Relaxed structures from a DFT study of SiH4 adsorbed on Si-terminated NbSi2(10-12) precovered with 16.3 F per nm²

They can include metastable forms and reference structures, such as a clean host or a free molecule. Learned potentials proposed many of the starting structures, and made any amorphous part.

A slab (F25H4Nb27Si61), relaxed in rev-vdW-DF2 with the first 45 atoms held:
117
Lattice="14.3393 0 0 -4.658 10.7008 0 0 0 25" pbc="T T F"
Si 10.837 1.617 6
Si 6.56 2.243 6.037
Si -0.275 5.184 6
Si 9.787 5.81 6.037
Si 2.952 8.751 6
Si -1.325 9.377 6.037
Si 13.782 0.504 6.487
Si 2.67 4.071 6.487
Si 5.897 7.638 6.487
Nb 8.364 0.541 6.881
Si 4.105 1.081 6.863
Nb 11.592 4.108 6.881
Si 7.332 4.648 6.863
Nb 0.479 7.674 6.881
Si 10.559 8.215 6.863
Nb 0.284 2.986 7.313
Nb 3.511 6.553 7.313
Nb 6.738 10.12 7.313
Nb 1.702 0.082 7.744
Nb 4.929 3.648 7.744
Nb 8.156 7.215 7.744
Si 9.119 3.031 7.763
Si -1.993 6.598 7.763
Si 1.234 10.165 7.763
Si 12.238 1.901 8.138
Si 1.126 5.468 8.138
Si 4.353 9.035 8.138
Si 6.803 2.023 8.588
Si 2.526 2.649 8.626
Si 10.03 5.59 8.588
Si 5.753 6.216 8.626
Si -1.082 9.157 8.588
Si 8.981 9.783 8.626
Si 9.748 0.911 9.076
Si -1.364 4.478 9.076
Si 1.863 8.045 9.076
Nb 4.331 0.947 9.47
Si 0.071 1.487 9.451
Nb 7.558 4.514 9.47
Si 3.298 5.054 9.451
Nb 10.785 8.081 9.47
Si 6.525 8.621 9.451
Nb 10.589 3.393 9.901
Nb -0.523 6.96 9.901
Nb 2.704 10.526 9.901
Nb 11.982 0.51 10.269
Si 5.114 3.392 10.345
Nb 0.892 4.067 10.339
Si 8.32 6.989 10.347
Nb 4.095 7.61 10.365
Si -2.778 10.569 10.415
Si 11.398 5.878 10.707
Si 8.189 2.309 10.771
Si 0.309 9.44 10.776
Si 1.676 6.501 11.038
Si 12.865 3.106 11.19
Si 5.996 6.013 11.19
Si 9.221 9.613 11.166
Si 4.95 10.17 11.218
Si 2.771 2.398 11.256
Si 8.95 4.931 11.649
Si 5.755 1.333 11.701
Si -2.143 8.466 11.664
Nb 3.594 4.896 11.935
Nb 0.262 1.355 12.044
Nb 6.793 8.517 11.973
Si 10.348 1.821 12.077
Si -0.857 5.517 12.087
Si 2.398 9.266 12.126
Nb 6.688 3.824 12.445
Nb 9.861 7.405 12.394
Nb 3.503 0.231 12.554
Si 12.321 0.05 12.821
Nb 11.135 4.437 12.832
Nb 8.001 0.819 12.942
Nb 0.081 7.921 12.879
Si 1.162 4.489 13.02
Si 2.779 7.144 12.989
Si 12.345 2.23 13.573
F 4.542 3.798 13.614
F 7.766 7.292 13.558
F 0.635 2.993 13.673
F 5.469 8.421 13.737
F 9.824 8.945 14.112
Si -3.956 10.551 14.121
Si 3.959 2.216 14.24
Si 7.11 5.753 14.188
Si 4.58 9.696 14.419
Si -2.902 6.72 14.506
F -2.381 10.106 14.467
Si 8.149 3.219 14.589
F 9.706 3.873 14.577
F -1.398 7.481 14.553
Si 0.369 10.353 14.646
F 6.575 0.271 14.73
Si 1.785 5.907 14.781
F 8.745 1.675 14.89
F 11.97 5.178 14.886
F 5.772 6.205 14.936
F 0.808 8.746 14.869
F 2.721 2.729 15.119
F 12.542 2.321 15.169
F 5.165 2.299 15.318
F 8.225 5.855 15.353
F 3.663 8.804 15.402
F 5.707 10.294 15.398
F 0.222 0.306 15.572
F 3.059 5.457 15.637
F 0.703 6.243 15.912
F 10.867 7.197 15.914
H 7.987 8.705 16.043
F 7.611 3.457 16.074
F -0.207 10.574 16.121
Si 7.59 8.624 17.476
H 6.247 7.983 17.564
H 7.534 9.998 18.046
H 8.589 7.804 18.214

A slab (F25H4Nb27Si61), relaxed in rev-vdW-DF2 with the first 45 atoms held:
117
Lattice="14.3393 0 0 -4.658 10.7008 0 0 0 25" pbc="T T F"
Si 10.837 1.617 6
Si 6.56 2.243 6.037
Si -0.275 5.184 6
Si 9.787 5.81 6.037
Si 2.952 8.751 6
Si -1.325 9.377 6.037
Si 13.782 0.504 6.487
Si 2.67 4.071 6.487
Si 5.897 7.638 6.487
Nb 8.364 0.541 6.881
Si 4.105 1.081 6.863
Nb 11.592 4.108 6.881
Si 7.332 4.648 6.863
Nb 0.479 7.674 6.881
Si 10.559 8.215 6.863
Nb 0.284 2.986 7.313
Nb 3.511 6.553 7.313
Nb 6.738 10.12 7.313
Nb 1.702 0.082 7.744
Nb 4.929 3.648 7.744
Nb 8.156 7.215 7.744
Si 9.119 3.031 7.763
Si -1.993 6.598 7.763
Si 1.234 10.165 7.763
Si 12.238 1.901 8.138
Si 1.126 5.468 8.138
Si 4.353 9.035 8.138
Si 6.803 2.023 8.588
Si 2.526 2.649 8.626
Si 10.03 5.59 8.588
Si 5.753 6.216 8.626
Si -1.082 9.157 8.588
Si 8.981 9.783 8.626
Si 9.748 0.911 9.076
Si -1.364 4.478 9.076
Si 1.863 8.045 9.076
Nb 4.331 0.947 9.47
Si 0.071 1.487 9.451
Nb 7.558 4.514 9.47
Si 3.298 5.054 9.451
Nb 10.785 8.081 9.47
Si 6.525 8.621 9.451
Nb 10.589 3.393 9.901
Nb -0.523 6.96 9.901
Nb 2.704 10.526 9.901
Nb 11.982 0.51 10.269
Si 5.114 3.393 10.345
Nb 0.892 4.067 10.339
Si 8.32 6.989 10.347
Nb 4.095 7.61 10.365
Si -2.778 10.569 10.415
Si 11.398 5.878 10.706
Si 8.19 2.309 10.771
Si 0.308 9.44 10.776
Si 1.676 6.502 11.038
Si 12.865 3.107 11.191
Si 5.996 6.013 11.19
Si 9.221 9.613 11.167
Si 4.95 10.17 11.218
Si 2.771 2.398 11.255
Si 8.95 4.932 11.649
Si 5.754 1.333 11.701
Si -2.143 8.466 11.664
Nb 3.594 4.896 11.935
Nb 0.263 1.356 12.043
Nb 6.794 8.517 11.973
Si 10.348 1.82 12.077
Si -0.857 5.517 12.086
Si 2.398 9.265 12.126
Nb 6.688 3.824 12.444
Nb 9.861 7.405 12.393
Nb 3.503 0.231 12.554
Si 12.321 0.051 12.822
Nb 11.135 4.437 12.832
Nb 8 0.819 12.941
Nb 0.08 7.921 12.879
Si 1.162 4.49 13.019
Si 2.778 7.144 12.99
Si 12.346 2.231 13.573
F 4.542 3.797 13.614
F 7.767 7.292 13.558
F 0.635 2.993 13.673
F 5.469 8.421 13.736
F 9.824 8.946 14.111
Si -3.956 10.552 14.121
Si 3.959 2.215 14.241
Si 7.109 5.753 14.188
Si 4.581 9.697 14.418
Si -2.903 6.72 14.505
F -2.382 10.107 14.467
Si 8.149 3.219 14.588
F 9.705 3.876 14.577
F -1.399 7.481 14.553
Si 0.369 10.354 14.646
F 6.575 0.273 14.73
Si 1.785 5.907 14.781
F 8.746 1.675 14.889
F 11.97 5.179 14.886
F 5.769 6.205 14.933
F 0.808 8.747 14.869
F 2.72 2.73 15.118
F 12.548 2.324 15.168
F 5.164 2.299 15.319
F 8.22 5.856 15.356
F 3.663 8.804 15.402
F 5.708 10.293 15.397
F 0.22 0.306 15.572
F 3.058 5.457 15.638
F 0.703 6.245 15.912
F 10.866 7.197 15.914
H 7.999 8.708 16.046
F 7.61 3.456 16.073
F -0.206 10.574 16.121
H 6.257 7.934 17.538
Si 7.583 8.612 17.474
H 7.481 9.982 18.046
H 8.593 7.816 18.223

A slab (F25H4Nb27Si61), relaxed in rev-vdW-DF2 with the first 45 atoms held:
117
Lattice="14.3393 0 0 -4.658 10.7008 0 0 0 25" pbc="T T F"
Si 10.837 1.617 6
Si 6.56 2.243 6.037
Si -0.275 5.184 6
Si 9.787 5.81 6.037
Si 2.952 8.751 6
Si -1.325 9.377 6.037
Si 13.782 0.504 6.487
Si 2.67 4.071 6.487
Si 5.897 7.638 6.487
Nb 8.364 0.541 6.881
Si 4.105 1.081 6.863
Nb 11.592 4.108 6.881
Si 7.332 4.648 6.863
Nb 0.479 7.674 6.881
Si 10.559 8.215 6.863
Nb 0.284 2.986 7.313
Nb 3.511 6.553 7.313
Nb 6.738 10.12 7.313
Nb 1.702 0.082 7.744
Nb 4.929 3.648 7.744
Nb 8.156 7.215 7.744
Si 9.119 3.031 7.763
Si -1.993 6.598 7.763
Si 1.234 10.165 7.763
Si 12.238 1.901 8.138
Si 1.126 5.468 8.138
Si 4.353 9.035 8.138
Si 6.803 2.023 8.588
Si 2.526 2.649 8.626
Si 10.03 5.59 8.588
Si 5.753 6.216 8.626
Si -1.082 9.157 8.588
Si 8.981 9.783 8.626
Si 9.748 0.911 9.076
Si -1.364 4.478 9.076
Si 1.863 8.045 9.076
Nb 4.331 0.947 9.47
Si 0.071 1.487 9.451
Nb 7.558 4.514 9.47
Si 3.298 5.054 9.451
Nb 10.785 8.081 9.47
Si 6.525 8.621 9.451
Nb 10.589 3.393 9.901
Nb -0.523 6.96 9.901
Nb 2.704 10.526 9.901
Nb 11.982 0.508 10.265
Si 5.113 3.393 10.347
Nb 0.892 4.068 10.339
Si 8.32 6.988 10.348
Nb 4.095 7.609 10.366
Si -2.78 10.569 10.414
Si 11.396 5.88 10.708
Si 8.189 2.309 10.772
Si 0.31 9.441 10.774
Si 1.676 6.502 11.038
Si 12.866 3.109 11.187
Si 5.994 6.01 11.191
Si 9.221 9.611 11.166
Si 4.95 10.169 11.217
Si 2.768 2.396 11.253
Si 8.95 4.932 11.65
Si 5.757 1.333 11.701
Si -2.145 8.467 11.665
Nb 3.588 4.894 11.934
Nb 0.258 1.357 12.046
Nb 6.792 8.515 11.971
Si 10.349 1.817 12.074
Si -0.856 5.516 12.087
Si 2.401 9.263 12.125
Nb 6.689 3.824 12.447
Nb 9.859 7.407 12.397
Nb 3.503 0.23 12.551
Si 12.321 0.047 12.812
Nb 11.137 4.437 12.83
Nb 8.005 0.816 12.943
Nb 0.077 7.925 12.877
Si 1.16 4.51 13.043
Si 2.774 7.14 12.994
Si 12.332 2.227 13.572
F 4.538 3.799 13.613
F 7.763 7.297 13.564
F 0.638 2.997 13.663
F 5.457 8.406 13.724
F 9.804 8.95 14.126
Si -3.964 10.553 14.126
Si 3.966 2.212 14.231
Si 7.113 5.754 14.196
Si 4.597 9.694 14.421
Si -2.901 6.725 14.504
F -2.389 10.106 14.467
Si 8.154 3.216 14.588
F 9.709 3.876 14.575
F -1.391 7.478 14.556
Si 0.372 10.362 14.639
F 6.58 0.277 14.726
Si 1.81 5.915 14.81
F 8.756 1.674 14.891
F 11.969 5.181 14.881
F 5.777 6.206 14.948
F 0.813 8.757 14.854
F 2.725 2.709 15.114
F 12.47 2.275 15.178
F 5.173 2.3 15.308
F 8.231 5.865 15.357
F 3.672 8.813 15.41
F 5.749 10.258 15.389
F 0.211 0.31 15.576
F 3.078 5.424 15.651
F 0.783 6.38 15.947
F 10.872 7.2 15.915
F 7.618 3.456 16.073
F -0.203 10.577 16.116
H 0.457 3.626 16.255
Si -0.132 3.636 17.627
H -1.406 4.407 17.596
H -0.387 2.233 18.052
H 0.832 4.29 18.555

A slab (F25H4Nb27Si61), relaxed in rev-vdW-DF2 with the first 45 atoms held:
117
Lattice="14.3393 0 0 -4.658 10.7008 0 0 0 25" pbc="T T F"
Si 10.837 1.617 6
Si 6.56 2.243 6.037
Si -0.275 5.184 6
Si 9.787 5.81 6.037
Si 2.952 8.751 6
Si -1.325 9.377 6.037
Si 13.782 0.504 6.487
Si 2.67 4.071 6.487
Si 5.897 7.638 6.487
Nb 8.364 0.541 6.881
Si 4.105 1.081 6.863
Nb 11.592 4.108 6.881
Si 7.332 4.648 6.863
Nb 0.479 7.674 6.881
Si 10.559 8.215 6.863
Nb 0.284 2.986 7.313
Nb 3.511 6.553 7.313
Nb 6.738 10.12 7.313
Nb 1.702 0.082 7.744
Nb 4.929 3.648 7.744
Nb 8.156 7.215 7.744
Si 9.119 3.031 7.763
Si -1.993 6.598 7.763
Si 1.234 10.165 7.763
Si 12.238 1.901 8.138
Si 1.126 5.468 8.138
Si 4.353 9.035 8.138
Si 6.803 2.023 8.588
Si 2.526 2.649 8.626
Si 10.03 5.59 8.588
Si 5.753 6.216 8.626
Si -1.082 9.157 8.588
Si 8.981 9.783 8.626
Si 9.748 0.911 9.076
Si -1.364 4.478 9.076
Si 1.863 8.045 9.076
Nb 4.331 0.947 9.47
Si 0.071 1.487 9.451
Nb 7.558 4.514 9.47
Si 3.298 5.054 9.451
Nb 10.785 8.081 9.47
Si 6.525 8.621 9.451
Nb 10.589 3.393 9.901
Nb -0.523 6.96 9.901
Nb 2.704 10.526 9.901
Nb 11.982 0.508 10.265
Si 5.113 3.393 10.347
Nb 0.892 4.067 10.339
Si 8.32 6.988 10.348
Nb 4.095 7.609 10.366
Si -2.78 10.569 10.414
Si 11.396 5.88 10.708
Si 8.189 2.309 10.772
Si 0.31 9.441 10.774
Si 1.676 6.502 11.038
Si 12.866 3.109 11.187
Si 5.994 6.01 11.191
Si 9.221 9.611 11.166
Si 4.95 10.169 11.217
Si 2.768 2.396 11.253
Si 8.95 4.932 11.65
Si 5.757 1.333 11.702
Si -2.145 8.467 11.665
Nb 3.588 4.894 11.933
Nb 0.258 1.357 12.046
Nb 6.792 8.515 11.971
Si 10.349 1.817 12.074
Si -0.856 5.516 12.088
Si 2.401 9.262 12.125
Nb 6.689 3.824 12.448
Nb 9.859 7.407 12.397
Nb 3.503 0.23 12.551
Si 12.32 0.048 12.811
Nb 11.137 4.437 12.83
Nb 8.006 0.816 12.943
Nb 0.077 7.926 12.876
Si 1.161 4.513 13.045
Si 2.774 7.14 12.995
Si 12.332 2.227 13.573
F 4.537 3.799 13.613
F 7.763 7.297 13.564
F 0.639 2.998 13.662
F 5.457 8.406 13.724
F 9.803 8.951 14.126
Si -3.963 10.553 14.125
Si 3.965 2.212 14.231
Si 7.113 5.754 14.196
Si 4.597 9.694 14.422
Si -2.901 6.726 14.504
F -2.388 10.105 14.467
Si 8.154 3.216 14.588
F 9.709 3.876 14.576
F -1.391 7.478 14.556
Si 0.372 10.363 14.639
F 6.58 0.278 14.726
Si 1.81 5.916 14.812
F 8.756 1.674 14.891
F 11.969 5.182 14.882
F 5.777 6.206 14.948
F 0.813 8.758 14.853
F 2.725 2.709 15.115
F 12.472 2.276 15.179
F 5.173 2.301 15.307
F 8.231 5.865 15.357
F 3.672 8.813 15.41
F 5.749 10.258 15.389
F 0.213 0.311 15.575
F 3.078 5.423 15.654
F 0.786 6.387 15.949
F 10.872 7.201 15.915
F 7.619 3.456 16.074
F -0.202 10.578 16.116
H 0.455 3.643 16.245
Si -0.127 3.645 17.62
H -1.41 4.403 17.595
H -0.365 2.24 18.045
H 0.834 4.31 18.542
